amorphous MoO3 with 4.1 OH per nm² (a model of molybdenum's native oxide) versus amorphous Si3N4 with 4.3 NH2 and 4.3 NH per nm², initial uptake of tris(acetylacetonato)ruthenium with no inhibitor, precursor at 10 Pa
functional: transition-state theory on r2SCAN+rVV10 (no better than guessing on published processes)
remark: this method missed its lab check on sticking probabilities; first steps on ideal surfaces, not a film's selectivity; one patch of a glass that a learned potential made; the slab has a lower form; this approach missed its lab check on selectivity; uptake on oxidised Mo is rough
log₁₀ of the uptake-rate ratio of oxidized Mo to Si3N4 at 150 °C: 14.2
log₁₀ of the uptake-rate ratio of oxidized Mo to Si3N4 at 350 °C: 8.2